Calculated properties

According to ωB97M-V//r2SCAN+rVV10 with a CCSD(T) cluster correction, the etch step (*Si)SiBr3 + HF(g) + H2O(g) → *SiH + H2O(g) + SiBr3F(g) (HF breaking the last Si-Si back bond, with H2O as the proton's relay) on Si(111) with one H on each top Si atom (periodic surface cell, 1.15 nm² in area) (remark: not checked against measurements) has a co-adsorption energy of both molecules before reaction (negative if bound) of -0.68 eV, a reaction energy (from the separated reactants to the separated products) of -0.80 eV, a reaction energy (from the separated reactants to the adsorbed products, before desorption) of -1.27 eV and a desorption energy of both gaseous products of 0.47 eV.

At the r2SCAN+rVV10 level, the etch step (*O)2SiF2 + HF(g) + NH3(g) → (*O)SiF3 + *OH + NH3(g) (HF breaking the Si-O back bond, with NH3 as the proton's relay; once the site has reacted with 1 HF) on amorphous SiO2 with 4.1 OH per nm² (at a site where one Si atom starts bonded to F at 1.57, F at 1.58, O at 1.59, O at 1.61 Å, 1.45 nm² cell) (remark: not checked against measurements; one patch of a glass that a learned potential made; one site of one small amorphous model; the surface is metastable, as it has a lower form) shows a co-adsorption energy of both molecules before reaction (negative if bound) of -1.84 eV, a reaction energy (from the separated reactants to the separated products) of -0.66 eV, a reaction energy (from the separated reactants to the adsorbed products, before desorption) of -1.27 eV and a desorption energy of the gaseous product of 0.61 eV.

At the HSE06-D3(BJ)//r2SCAN+rVV10 level, the etch step (*Ge)3GeH + HF(g) + NH3(g) → (*Ge)3GeF + H2(g) + NH3(g) (HF replacing H, with NH3 as the proton's relay) on Ge(111), with one H on each top Ge atom (1.25 nm² cell) (remark: not checked against measurements) shows a co-adsorption energy of both molecules before reaction (negative if bound) of -0.83 eV, a reaction energy (from the separated reactants to the separated products) of -0.23 eV, a reaction energy (from the separated reactants to the adsorbed products, before desorption) of -0.52 eV and a desorption energy of both gaseous products of 0.30 eV.

At the r2SCAN+rVV10 level, the etch step (*N)2(*NH)HfF + HF(g) + H2O(g) → (*N)2HfF2···*NH2 + H2O(g) (HF adding across the Hf-N back bond (to *NH), with H2O as the proton's relay; Hf in place of the reacting Si atom; the site also has a dative bond to *NH) on β-Si3N4(0001) with 6.0 NH2 and 6.0 NH per nm² (1.50 nm² cell) (remark: not checked against measurements) shows a co-adsorption energy of both molecules before reaction (negative if bound) of -1.39 eV, a reaction energy (from the separated reactants to the separated products) of -1.73 eV, a reaction energy (from the separated reactants to the adsorbed products, before desorption) of -2.23 eV and a desorption energy of the gaseous product of 0.50 eV.